At the DFT (PBEsol) level, substitutional germanium on the silicon site (next to 2 Ni and 4 Pt) in NiPt3Si4 (space group Pm) (substituted fraction x = 1/16) shows a cell parameter a of 5.436 angstrom, a lattice parameter b of 3.562 angstrom, a lattice parameter c of 5.875 angstrom, a ⟨dNN⟩ (dopant site, 6-fold coordination) of 2.511 angstrom and a per-atom volume change ΔV/V0 of 0.579 %.
At the PBE+D3(BJ) level, GaCuBr4 (space group C2/m) shows a cell parameter a of 12.49 angstrom, a lattice parameter b of 3.759 angstrom, a lattice parameter c of 6.477 angstrom, a theoretical density of 5.045 g/cm³, a mean nearest-neighbour (NN) spacing of 2.561 angstrom and a conventional unit cell angle β of 101.2 deg.
At the DFT (PBE) level, substitutional tin on the indium site (next to 2 N) in In4P2NSb (space group Pmm2) (with 25% tin) shows a cell parameter a of 4.125 angstrom, a lattice parameter b of 4.274 angstrom, a lattice parameter c of 11.76 angstrom, a ⟨dNN⟩ (dopant site, 2-fold coordination) of 2.312 angstrom and a per-atom volume change ΔV/V0 of 1.125 %.
According to DFT (r2SCAN), substitutional oxygen on the nitrogen site (next to 1 Ge and 3 Si) in GeSi2N4 (space group Imma) (substituted fraction x = 1/16) has a cell parameter a of 5.608 angstrom, a lattice parameter b of 5.602 angstrom, a lattice parameter c of 7.929 angstrom, a ⟨dNN⟩ (dopant site, 4-fold coordination) of 2.018 angstrom and a per-atom volume change ΔV/V0 of 1.046 %.